We ran LAK on r²SCAN geometries on an O atom (bonded to 1 In and 2 Ga; 2.87 Å from the defect) at an O vacancy (charge 0; the missing O was bonded to 1 In, 1 Ga and 2 Zn; nearest metals Ga at 1.7 Å, Zn at 1.9 Å, Zn at 2.0 Å, In at 2.9 Å and Ga at 3.2 Å) in a-InGaZnO (In:Ga:Zn = 4:2:3) (remark: such values missed their lab check; a learned potential made the glass) and found that its C_Q(¹⁷O) is 4.60 MHz.

We ran LAK on r²SCAN geometries on an O atom (bonded to 3 In and 1 Ga at 1.94 to 2.36 Å) in amorphous In-Ga-Zn oxide (In:Ga:Zn = 3:2:1) (defect-free, quenched sample 2) (remark: such values missed their lab check; a learned potential made the glass) and found that its C_Q(¹⁷O) is 3.12 MHz.